Relaxed structures from a DFT study of one N atom on free-standing graphene with a 21.8° tilt boundary of pentagons and heptagons

They can include metastable forms, forms that only their symmetry keeps from distorting, and reference structures, such as a clean host or a free molecule. Many lattices were held, and may come from another functional. Learned potentials proposed many of the starting structures, and made any amorphous part.

A sheet (96 C and 1 N atoms, net moment 1 μB), relaxed in r2SCAN+rVV10:
97
Lattice="13.0581 0 0 0 19.3566 0 0 0 14" pbc="T T F"
C 2.324 8.58 5.868
C 8.847 8.568 5.946
C 0.966 8.961 5.911
C 3.172 9.689 5.867
C 9.693 9.677 5.925
C 0.96 10.397 5.938
C 2.315 10.792 5.92
C 8.835 10.783 5.944
C 2.817 7.318 6.001
C 6.512 7.964 6.04
C 13.039 7.973 6.044
C 5.119 8.299 6.02
C 7.492 8.956 5.96
C 4.557 9.687 5.971
C 11.08 9.676 6.001
C 7.48 10.396 5.966
C 1.86 6.297 6.149
C 6.995 6.589 6.135
C 4.231 7.167 6.056
C 10.753 7.159 6.141
C 9.339 7.301 6.079
C 11.642 8.295 6.066
C 5.101 11.072 6.078
C 11.629 11.055 6.068
C 6.494 11.391 6.08
C 13.026 11.378 6.077
C 2.795 12.052 6.113
C 9.313 12.051 6.07
C 10.729 12.186 6.127
C 6.083 5.514 6.217
C 4.699 5.82 6.18
C 8.389 6.262 6.18
C 0.46 6.608 6.165
C 4.206 12.206 6.177
C 0.438 12.738 6.236
C 6.958 12.763 6.193
C 8.349 13.083 6.191
C 6.555 4.158 6.344
C 3.765 4.763 6.306
C 8.867 4.941 6.34
C 2.345 4.993 6.318
C 12.602 5.538 6.342
C 11.216 5.818 6.301
C 1.834 13.069 6.282
C 11.18 13.523 6.286
C 8.813 14.402 6.335
C 5.636 3.087 6.445
C 7.94 3.863 6.419
C 10.287 4.742 6.417
C 4.658 13.552 6.36
C 6.043 13.84 6.351
C 12.569 13.797 6.38
C 10.231 14.586 6.379
C 4.245 3.44 6.46
C 1.41 3.957 6.534
C 2.304 14.374 6.527
C 6.502 15.196 6.482
C 7.888 15.485 6.458
C 7.501 1.385 6.613
C 6.104 1.708 6.568
C 8.404 2.516 6.581
C 10.762 3.426 6.633
C 0.014 4.202 6.551
C 3.722 14.613 6.56
C 13.025 15.119 6.629
C 10.691 15.892 6.583
C 8.353 16.832 6.586
C 7.465 17.972 6.65
C 8.05 0 6.703
C 5.109 0.721 6.714
C 3.295 2.437 6.682
C 9.82 2.372 6.72
C 12.156 3.121 6.742
C 1.359 15.406 6.738
C 12.071 16.161 6.741
C 5.587 16.269 6.67
C 9.769 16.962 6.681
C 6.064 17.644 6.722
C 3.771 1.149 6.796
C 1.894 2.661 6.769
C 4.188 15.942 6.776
C 9.439 19.351 6.838
C 10.313 1.099 6.901
C 10.273 18.226 6.872
C 5.073 18.637 6.867
C 11.677 0.705 7.041
C 12.644 1.771 7.005
C 11.631 18.577 7.039
C 2.925 0.092 7.099
C 1.013 1.614 7.103
C 1.815 16.702 7.105
C 3.236 16.962 7.069
C 12.518 17.463 7.068
C 3.719 18.266 7.111
C 1.615 0.362 7.45
C 0.809 17.635 7.457
N 0.875 18.826 8.133

A sheet (96 C and 1 N atoms, net moment 3 μB), relaxed in r2SCAN+rVV10:
97
Lattice="13.0581 0 0 0 19.3566 0 0 0 14" pbc="T T F"
C 1.503 0 5.586
C 2.89 0 5.588
C 8.032 0 5.594
C 9.42 0 5.594
C 5.097 0.718 5.591
C 11.626 0.719 5.59
C 3.743 1.105 5.589
C 10.272 1.105 5.593
C 0.949 1.385 5.586
C 7.478 1.385 5.593
C 6.084 1.711 5.592
C 12.613 1.712 5.587
C 3.257 2.376 5.59
C 9.786 2.377 5.593
C 1.842 2.519 5.588
C 8.371 2.519 5.593
C 5.609 3.085 5.592
C 12.138 3.085 5.589
C 4.215 3.413 5.591
C 10.744 3.413 5.591
C 1.382 3.868 5.589
C 7.911 3.868 5.593
C 6.527 4.161 5.593
C 13.056 4.162 5.59
C 3.742 4.738 5.591
C 10.271 4.738 5.592
C 2.319 4.94 5.59
C 8.848 4.94 5.593
C 6.063 5.517 5.592
C 12.592 5.517 5.59
C 4.678 5.81 5.592
C 11.208 5.81 5.591
C 1.846 6.266 5.591
C 8.375 6.266 5.592
C 0.452 6.593 5.591
C 6.981 6.593 5.592
C 4.219 7.159 5.591
C 10.748 7.159 5.591
C 2.804 7.302 5.591
C 9.333 7.302 5.592
C 6.506 7.967 5.592
C 13.035 7.967 5.591
C 5.112 8.293 5.592
C 11.641 8.293 5.591
C 2.318 8.573 5.591
C 8.847 8.573 5.592
C 0.964 8.96 5.591
C 7.493 8.96 5.592
C 3.171 9.678 5.591
C 4.558 9.678 5.591
C 9.7 9.678 5.591
C 11.087 9.678 5.591
C 0.964 10.396 5.59
C 7.493 10.396 5.591
C 2.318 10.783 5.591
C 8.847 10.783 5.591
C 5.112 11.063 5.591
C 11.641 11.063 5.59
C 6.506 11.39 5.591
C 13.035 11.39 5.59
C 2.804 12.055 5.591
C 9.333 12.055 5.591
C 4.219 12.197 5.591
C 10.748 12.198 5.59
C 0.452 12.763 5.59
C 6.981 12.763 5.591
C 1.846 13.091 5.59
C 8.375 13.091 5.591
C 4.679 13.546 5.591
C 11.208 13.546 5.59
C 6.063 13.84 5.591
C 12.592 13.84 5.59
C 2.319 14.417 5.589
C 8.848 14.417 5.591
C 3.742 14.618 5.59
C 10.271 14.618 5.591
C 6.527 15.195 5.592
C 13.057 15.195 5.589
C 1.383 15.488 5.588
C 7.912 15.488 5.592
C 4.215 15.944 5.59
C 10.744 15.944 5.591
C 5.609 16.272 5.591
C 12.138 16.272 5.589
C 1.842 16.837 5.587
C 8.371 16.837 5.593
C 3.257 16.98 5.589
C 9.786 16.98 5.593
C 6.084 17.645 5.592
C 12.613 17.645 5.587
C 0.949 17.971 5.586
C 7.478 17.971 5.593
C 3.743 18.251 5.589
C 10.272 18.251 5.593
C 5.097 18.638 5.59
C 11.627 18.638 5.59
N 13.017 19.329 8.414
